We ran PBEsol+SOC on TaNbN2 in P-6m2 (+3.6% biaxial strain in the (10-10) plane) and found that its calculated VBM–CBM gap is 0.00 eV.

We ran PET-OMat-S (machine-learned potential) on W₃CP₂ in R32, rhombohedral (in the unit cell of Ta₃CP₂) and found that its Voigt–Reuss–Hill shear modulus is 107.3 GPa, its VRH-averaged elastic modulus E is 266.6 GPa, its elastic stiffness constant C11 is 282.1 GPa, its elastic stiffness constant C12 is 97.99 GPa, its elastic stiffness constant C13 is 106.8 GPa and its elastic stiffness constant C33 is 376.4 GPa.

We ran DFT (PBEsol) on In₃As₂Sb in Cm, monoclinic and found that its a-axis length is 22.92 Å, its unit-cell parameter b is 4.416 Å, its cell length c is 7.624 Å, its ρ_calc is 5.620 g/cm3 and its average nearest-neighbor distance ⟨dNN⟩ is 2.665 Å.

When AlInSc₂O₆ in R3, rhombohedral (R3 atomic arrangement with 100% mixed pairs) is calculated with MACE-MPA-0+D3(BJ) (machine-learned potential), the energy relative to the R3 ordering with 54% unlike pairs is 10.63 meV atom⁻¹.

When a two-dimensional (2D) nanosheet of Al₂SeS (under an in-plane biaxial strain of +2%) is calculated with revPBE, the lowest ω_opt(Γ) (< 0 if imaginary) is 73.60 1/cm.

When Zr₂CaBaO₆ in Cmcm, orthorhombic is calculated with HSE06@PBE, the calculated VBM–CBM gap is 5.30 eV.

When Mo₄SSe₆Te in Pm, monoclinic is calculated with PBE+D3(BJ) (remark: doubtful), the effective mass of electrons is 0.54 m_e.

We ran DFT-LDA on ZnScInO₄ in R3m, rhombohedral (+1% strain applied along the [112̄0] axis) and found that its a-axis length is 3.365 Å, its cell length c is 26.05 Å, its ρ_calc is 5.595 g/cm3, its average nearest-neighbor distance ⟨dNN⟩ is 2.008 Å, its minimum first-shell distance around Sc is 1.949 Å and its distance from Sc to its farthest first-shell neighbor is 2.113 Å.